Compound & Symmetry & Method & Volume by a learned potential, on a structure that it relaxed and DFT didn't [Å³ per atom] & Formation energy by a learned potential, on a structure that it relaxed and DFT didn't [eV per atom] & Energy above rivals by a learned potential, on a structure that it relaxed and DFT didn't [meV per atom] \\
\hline
Ag$_2$C$_3$Ta$_2$Ti$_3$ & R3m, No. 160 & a learned potential, on a structure that the potential relaxed and DFT didn't & 13.46 & -0.602 & 25 \\
LiCaPtSn & F-43m & a learned potential, on a structure that the potential relaxed and DFT didn't & 18.83 & -0.697 & 65 \\
AgCa$_2$Si$_2$ & Pmmn, No. 59 & a learned potential, on a structure that the potential relaxed and DFT didn't & 22.94 & -0.317 & 127 \\
Ge$_2$Os$_5$TiV$_2$ & R$\bar{3}$m, No. 166 & a learned potential, on a structure that the potential relaxed and DFT didn't & 13.72 & -0.252 & 45 \\
ClO$_3$PbV & P2$_1$/c, No. 14 & a learned potential, on a structure that the potential relaxed and DFT didn't & 16.30 & -1.862 & 81 \\
LaNi4Ga & P6/mmm & a learned potential, on a structure that the potential relaxed and DFT didn't & 14.86 & -0.393 & 62 \\
Hf$_3$Re & Fm$\bar{3}$m, No. 225 & a learned potential, on a structure that the potential relaxed and DFT didn't & 19.30 & 0.000 & 184 \\